DFT results

Within SevenNet-l3i5 (machine-learned potential), rhombohedral BaVF6 (R-3m, No. 166) is found to have a shear modulus (Hill average) of 16.64 GPa, a Young's modulus (Hill average) of 44.91 GPa, an elastic constant C11 of 79.23 GPa, an elastic constant C12 of 41.39 GPa, an elastic constant C13 of 28.17 GPa and an elastic constant C33 of 93.01 GPa.
Within MACE-MPA-0+D3(BJ) (machine-learned potential), trigonal Li2TiBr6 (P-31m, No. 162) is found to have a shear modulus (Hill average) of 10.58 GPa, a Young's modulus (Hill average) of 26.63 GPa, an elastic constant C11 of 48.88 GPa, an elastic constant C12 of 12.15 GPa, an elastic constant C13 of 4.53 GPa and an elastic constant C33 of 31.39 GPa.
rhombohedral CoAg6 (R-3m, No. 166) was studied in EAM (force field), where its shear modulus (Hill average) equals 36.26 GPa, its Young's modulus (Hill average) equals 98.11 GPa, its elastic constant C11 equals 177.9 GPa, its elastic constant C12 equals 88.26 GPa, its elastic constant C13 equals 73.53 GPa and its elastic constant C33 equals 174.6 GPa.
MnCoF6 (R-3) was studied in DFT-PBEsol, where its shear modulus (Hill average) equals 38.37 GPa, its Young's modulus (Hill average) equals 87.10 GPa, its elastic constant C11 equals 77.05 GPa, its elastic constant C12 equals -5.81 GPa and its elastic constant C13 equals 34.64 GPa.